Simulation summary

With r²SCAN, we obtain for a (110)-oriented CaAg<sub>2</sub>In surface (space group Fm-3m) (4.9 Å thick film) (remark: doubtful) a workfunction of 3.11 eV.
Calculations on Nb<sub>2</sub>MoCu (space group P4/mmm) with r²SCAN yield a unit cell dimension a of 3.259 Å and a cell length c of 5.979 Å.
Calculations on a slab cut parallel to the (010) plane of HgGa<sub>2</sub>Se<sub>2</sub> (film thickness ca. 9 Å, Miller–Bravais indices {11-20} in the hexagonal parent, Te substitution at the outermost Se positions) with r²SCAN yield a conduction band minimum below the vacuum level of 4.12 eV.
With HSE, we obtain for the (100) surface of Mg3Hf2TiN6 (space group C2/m) (6.6 Å film) a theoretical electronic band gap of 1.86 eV.
With HISS, we obtain for the (110) surface of BaAg2SiSe2Te2 (space group Fmm2) (3.6 Å film) an E<sub>vac</sub> − E<sub>VBM</sub> of 6.03 eV.
With r²SCAN, we obtain for BaAu<sub>2</sub>SnSe<sub>2</sub>S<sub>2</sub> (space group C2) a mean atomic volume of 28.4 Å3/atom.
With GGA-PBEsol, we obtain for Y<sub>2</sub>PdGa<sub>2</sub> (space group C2/m) a DOS near E<sub>F</sub> (about ±0.4 eV) of 0.745 states/eV per atom.
Calculations on a (010)-oriented GeSiO<sub>4</sub> surface (space group Cmmm) (12.3 Å thick film) with DFT-LDA yield an E<sub>vac</sub> − E<sub>VBM</sub> of 8.06 eV.